CdS (No. 194), (11-20) surface, film thickness 15.3 Å by PBE → CBM depth below vacuum 4.95 eV [expt.: CdS (P63mc): electron affinity 4.5 eV (n-type)]
stishovite (SiO$_{2}$), (001) surface, film thickness 8.1 Å by HSE06@PBE → CBM depth below vacuum 3.87 eV [expt.: SiO2 (phase not stated): electron affinity 0.9 eV]
MgZnO2 (C2/m), (010) surface, 6.1 Å film by LDA → CBM depth below vacuum 4.40 eV
ordered AlTe$_{0.5}$Se$_{0.5}$, sheet by PBE0@PBE (remark: doubtful) → CBM depth below vacuum 3.07 eV